Simulation summary

- monoclinic AgCdAlTe3 (space group Cm), (010) surface plane, film thickness 11.1 Å: vdW-DF2 electron affinity 4.17 eV
- tetragonal BeZnGe2As4 (space group I-42m), (100) surface plane, film thickness 11.1 Å: HISS electron affinity 4.54 eV
- rhombohedral ZrBrCl (space group R3m), two-dimensional structure, 3-layer stack: N12-SX (remark: doubtful) electron affinity 3.57 eV
- monoclinic NaAgF2 (space group C2/m), (100) surface plane, film thickness 13.6 Å: r²SCAN electron affinity 3.68 eV
- orthorhombic Rb3AuSn4 (space group Pmmn), (100) surface plane, film thickness 7.1 Å: HSE06 electron affinity 1.89 eV
- trigonal lithium hexafluoroplumbate (Li2PbF6) (space group P-31m), (11-20) surface plane, film thickness 5.0 Å: LDA electron affinity 6.19 eV
- InPS2Se2 (space group C2), (100) surface, 11.8 Å film: r²SCAN electron affinity 4.30 eV
- rhombohedral ordered In0.6Al0.4P0.8Sb0.2 (space group R3m), (11-20) surface plane, film thickness 8.3 Å: HSE06 electron affinity 3.82 eV
- tetragonal LiAgMoO4 (space group I-4), (100) surface plane, film thickness 7.6 Å: HSEsol electron affinity 3.71 eV
- rhombohedral ordered In0.5Ga0.5S0.25Te0.75 (space group R3m), (11-20) surface plane, film thickness 4.1 Å: r²SCAN electron affinity 4.55 eV
- trigonal SbTeCl (space group P3m1), two-dimensional structure, 3-layer stack: PBEsol+D3(BJ) (remark: doubtful: the smearing may have much effect on the result) electron affinity 6.48 eV
- orthorhombic Ag2GeSTe2 (space group Cmc21), (010) surface plane, film thickness 3.6 Å: r²SCAN electron affinity 3.77 eV
- tetragonal Ba2TbNbO6 (space group I4/m), (100) surface plane, film thickness 5.9 Å: r²SCAN electron affinity 1.44 eV
- trigonal BaSrPt (space group P3m1), (11-20) surface plane, film thickness 4.4 Å: HSE06 electron affinity 2.30 eV
- orthorhombic Ge2Si (space group Cmc21), (100) surface plane, H-terminated 11.8 Å slab: GGA-PBEsol electron affinity 3.49 eV
- rhombohedral CdInSbS (space group R3m), (11-20) surface plane, film thickness 6.6 Å: PBEsol+D3(BJ) electron affinity 3.85 eV
- NaLiBe2As2 (space group P-3m1), (11-20) surface, 5.7 Å film: LDA electron affinity 3.63 eV
- orthorhombic Ba2SrS3 (space group Immm), (100) surface plane, film thickness 11.0 Å: GGA-PBEsol electron affinity 2.12 eV
- monoclinic KGeF2Cl (space group P21/m), (010) surface plane, film thickness 8.8 Å: HISS electron affinity 1.86 eV
- tetragonal CaSn2S3 (space group I4/mmm), (110) surface plane, film thickness 11.4 Å: HSEsol electron affinity 2.73 eV
- Sc2S2BrI, sheet: r²SCAN+D3(BJ) (remark: doubtful) electron affinity 4.33 eV
- monoclinic Bi2In2Sb2Te9 (space group C2/m), two-dimensional structure, 1L: LDA electron affinity 4.96 eV
- triclinic AlIn2Se3 (space group P1), two-dimensional structure, 2-layer stack: r²SCAN+rVV10 electron affinity 3.98 eV
- Na3Ba3AsSb2, (10-10)-oriented film, slab thickness of about 7 Å, surface indexed in the ordered cell: r²SCAN electron affinity 2.30 eV
- rhombohedral titanium dichloride (TiCl2) (space group R3m), two-dimensional structure, 1L: r²SCAN+rVV10 electron affinity 3.34 eV
- trigonal Cd6S2Se3Te (space group P31m), (10-10) surface plane, film thickness 6.4 Å: TM electron affinity 3.81 eV
- hexagonal KZnP (space group P63/mmc), (11-20) surface plane, film thickness 10.1 Å: r²SCAN+rVV10 electron affinity 2.45 eV
- Cs3K2AgSb2 (space group R-3m), (11-20) surface, 9.3 Å film: LDA electron affinity 2.74 eV
- monoclinic barium metatantalate (BaTa2O6) (space group C2/m), (010) surface plane, film thickness 7.8 Å: r²SCAN electron affinity 2.17 eV
- tetragonal ZrPbO4 (space group I41/a), (110) surface plane, film thickness 7.4 Å: r²SCAN+rVV10 electron affinity 5.31 eV
- monoclinic Pb3S2Se (space group P21/m), (010) surface plane, film thickness 12.0 Å: HSE06 electron affinity 2.91 eV
- monoclinic Sc2Zr2O7 (space group C2/m), (010) surface plane, film thickness 4.4 Å: HSE06 electron affinity 1.91 eV